Calculated properties

PtSnO [Pca2_1, No. 29] / DFT (PBEsol) / cell volume per atom 15.9 A^3/atom